Calculated properties

At the LAK on r2SCAN geometries level, a Zn atom (neighbours O at 1.91, 1.95 and 1.96 Å; H at 1.71 Å; nearest metal Zn at 2.81 Å; 1.71 Å from the defect) at interstitial H (charge 0; as H on metal; nearest metals Zn at 1.7 Å, Zn at 1.9 Å, In at 2.7 Å, Ga at 2.9 Å and Ga at 3.1 Å) in a-InGaZnO4 model prepared by cooling at 270 K/ps (remark: a learned potential made the glass; the structure isn't a minimum in HSE06; this form is never the stable one in HSE06) shows a l = 0 component of the spin population in the atom's PAW augmentation sphere of 0.001 electrons, a p component of the local spin magnetization in the PAW sphere of 0.026 electrons and a d-orbital spin population in the atom's PAW sphere of 0.048 electrons.